Calculations on a free-standing 2D crystal of MnPt2Se6 in C2/m, monoclinic (2 ML) with HSEsol yield an electron affinity of 5.14 eV. Calculations on the NiRb2Sb2 (1 0 0) surface in Cmcm, orthorhombic (thickness t = 7.3 Å) with HISS+SOC yield an electron affinity of 1.60 eV. Calculations on the ilmenite-type zinc metatitanate (10-11) surface (thickness t = 8.4 Å) with HSE06 yield an electron affinity of 3.15 eV. With SG4, we obtain for the (11-20) surface of MgCd2STe2 in P3m1 (6.6 Å film) an electron affinity of 3.65 eV. With PBEsol, we obtain for the BeHg2Te3 (1 0 0) surface in Cmc21, orthorhombic (thickness t = 6.5 Å) an electron affinity of 3.84 eV. With HISS, we obtain for the Cl4Cs2F2Mn (1 0 0) surface in I4/mmm, tetragonal (thickness t = 3.4 Å) an electron affinity of 5.23 eV. With HSE06, we obtain for the Cd2Mg2S3Te (11-20) surface in R3m, rhombohedral (thickness t = 4.2 Å) an electron affinity of 3.19 eV. Calculations on a sheet of ZrSHBr with optB86b-vdW (remark: doubtful) yield an electron affinity of 4.74 eV.